1. Ti substituting for Si at the (111) twin boundary in MnP-type NiSi, 2.63 solute atoms per nm²: DFT-r2SCAN (remark: the solute changed the boundary's structure) d_min(Ti-Ni) 2.40 Å, d_min(Ti-Si) 2.69 Å, Q_Bader of solute Ti 1.45 e, GB expansion along the plane normal, referenced to the clean GB 0.01 Å
2. amorphous In-Ga-Zn-O (In:Ga:Zn = 1:3:2), O atom (bonded to 2 Ga and 1 Zn; 3.67 Å from the defect) at interstitial H (charge -1; as a hydroxyl; nearest metals Zn at 2.6 Å, Zn at 2.7 Å, Ga at 2.7 Å, In at 2.8 Å and Ga at 2.9 Å): HSE06 on r²SCAN geometries (remark: such values missed their lab check; a learned potential made the glass; metals trap two of the electrons, and in HSE06 such forms are almost never as stable as charge +1) C_Q(¹⁷O) 6.50 MHz
3. wurtzite GaN (space group P63mc), Ca on Ga's site next to Fe on Ga's site, charge +1, spin 5/2, about Cs symmetry, nucleus: Ga with 4 N at 1.92 to 1.97 Å, 6.24 Å from the atom with the most spin, mean of 2 alike: PBEsol on HSE06 geometries (remark: the ground state is unsure; not a gapped ground state in this method; the isotropic part lacks core polarization) A_iso(⁶⁹Ga) -11.1 MHz, axial hyperfine coupling constant b of ⁶⁹Ga (with A∥ = a + 2b) 0.56 MHz
4. amorphous In-Ga-Zn-O (In:Ga:Zn = 5:1:3), O atom (bonded to 2 In and 1 Zn; 3.89 Å from the defect) at an O vacancy (charge +2; the missing O was bonded to 1 In, 1 Ga and 1 Zn; nearest metals Ga at 1.8 Å, Zn at 2.1 Å, In at 2.4 Å, Zn at 3.3 Å and In at 3.4 Å): HSE06 on r²SCAN geometries (remark: such values missed their lab check; a learned potential made the glass) C_Q(¹⁷O) 3.65 MHz
5. breaking of the Si-O bond in a cluster model of SiO2, Si(OH)2F-OSi(OH)3, on reaction with HF in the aqueous phase, 1 further explicit water, etchant at 1 mol/L, associative path: ωB97M-V/SMD//B3LYP-D4 (remark: this method missed its lab check) electronic part (gas phase) of the Gibbs activation barrier at 25 °C -4.3 kJ mol⁻¹, continuum solvation contribution to ΔG‡ at 25 °C -0.5 kJ mol⁻¹, ΔZPVE term in ΔG‡ (25 °C) 10.3 kJ mol⁻¹, thermal enthalpy contribution to the Gibbs free energy of activation at 25 °C -4.9 kJ mol⁻¹, −TΔS contribution to ΔG‡ at 25 °C 54.2 kJ mol⁻¹
6. α-aluminum(III) oxide (space group #167), complex of an O-site vacancy and a La atom occupying an Al lattice site, net spin 1 μB at charge -1 and 0 μB at charge -2: DFT-HSE06 (remark: the spin is unsure; such values missed their lab check) lattice relaxation energy in charge state -1, starting from the relaxed structure of charge state -2 1.17 eV, S (q = -1, from the q = -2 geometry) 19, effective phonon energy ħΩ in charge state -1, along the -1/-2 configuration coordinate 50 meV, lattice relaxation energy in charge state -2, starting from the relaxed structure of charge state -1 1.11 eV, S (q = -2, from the q = -1 geometry) 19, effective phonon energy ħΩ in charge state -2, along the -1/-2 configuration coordinate 47 meV
7. W (bcc) sigma-5 (310)[001] symmetric tilt boundary containing Ru, one solute atom per 0.79 nm²: DFT-r2SCAN (remark: not checked against measurements) surface segregation energy from a substitutional site in bulk W, solute left at its as-cleaved site (negative if bound) -1.53 eV
8. metallic silver (Ag) (space group #225), diffusion of interstitial Cl, under 1 bar each of HCl and H2, as if the solution stayed dilute and no compound formed: r²SCAN + harmonic transition-state theory (remark: not checked against measurements) base-10 logarithm of the permeability in atoms per meter per second at 100 °C -27.2, base-10 logarithm of the permeability in atoms per meter per second at 400 °C -7.3, base-10 logarithm of the permeability in atoms per meter per second at 800 °C 2.0
9. Si(111), with one F on each top Si atom, surface Si atom (bonded to F and 3 Si, and to N of the adsorbate; 1.3 Å below the adsorbate-free surface's top heavy atom) beside intact adsorbed pyridine, coverage 0.87 per nm²: HSE06 ΔSCF on r²SCAN+rVV10 geometries (remark: an idealized termination) Si 2p3/2 core-level binding energy (CLBE, from the surface's pre-adsorption vacuum level, aligned to one measured peak) 107.53 eV, EB(Si 2p3/2) − EB(substrate Si 2p3/2) 1.35 eV
10. the reaction HCOOH* → CHOH* + O* on Mo(321) precovered with 10.8 F per nm², 1.11 nm² cell: harmonic transition-state theory on RPBE//rev-vdW-DF2 (remark: any barrier to entering the layer is left out) log10 of the reactive sticking coefficient at 300 °C, neglecting site blocking by the layer -12.3
11. amorphous In-Ga-Zn-O (In:Ga:Zn = 1:3:6), Zn atom (bonded to 3 O at 1.84 to 1.93 Å), defect-free, quenched sample 8: LAK on r²SCAN geometries (remark: such values missed their lab check; a learned potential made the glass) C_Q(⁶⁷Zn) 53.3 MHz
12. reaction AlH(Cp)* → Al(Cp)* + H* on Al-terminated NiAl(100): harmonic transition-state theory on rev-vdW-DF2 (remark: this method missed its lab check on barriers; an adsorbate's ring lies on the surface, and has nearly left its metal) log10 of the rate constant of the forward reaction in s⁻¹ at 200 °C 7.2, log10 of the rate constant of the forward reaction in s⁻¹ at 300 °C 8.3, log10 of the rate constant of the forward reaction in s⁻¹ at 400 °C 9.1, log10 of the reverse rate coefficient in s⁻¹ per surface site at 300 °C, for unit coverages of the reacting species 8.2
13. fluorinated monoclinic ZrO2(-111), with 18.0 F per nm², reaction ZrBr2* + 2 F* → Zr vacancy + ZrF2Br2(g) at a top Zr atom (originally bonded to 6 F; already out on the surface, 6.4 Å from its lattice site), in a rebuilt form of the surface, 1.33 nm² cell: HSE06-D3(BJ)//r²SCAN+rVV10 (remark: not checked against measurements; the surface has many rebuilt forms, and lower ones may exist; the surface is metastable, as it has a lower form) E_des of the etch product 2.62 eV
14. bare Pd(111) substrate, ordered monolayer of the thiol C12H26S (R-SH → RS* + ½ H2, R = dodecyl), 3.81 molecules per nm², 1 per cell: rev-vdW-DF2 (remark: r2SCAN+rVV10's magnetism here may be an artefact) number of tail bonds in the gauche conformation 0 per cell, average number of bonds formed with the substrate 3 per molecule, average S–Pd bond length (molecule–surface) 2.43 Å
15. reaction Ru(tmm)* → Ru* + tmm* on Al/Ru-terminated RuAl(110), tmm: trimethylenemethane: harmonic transition-state theory on rev-vdW-DF2 (remark: this method missed its lab check on barriers) log10 of the rate constant of the forward reaction in s⁻¹ at 200 °C 3.6, log10 of the rate constant of the forward reaction in s⁻¹ at 300 °C 5.2, log10 of the rate constant of the forward reaction in s⁻¹ at 400 °C 6.4, log10 of the reverse rate coefficient in s⁻¹ per surface site at 300 °C, for unit coverages of the reacting species 8.8
16. isolated Cu adatom on 2 ML of pseudomorphic Co on Rh(111): r²SCAN+rVV10 (remark: this method missed its lab check on metal adatoms; a lower site may have been missed; the adatom is metastable, as it's lower once it enters or rearranges the surface; the added element's arrangement is assumed) ΔE_ads from the free atom (negative = exothermic) -3.431 eV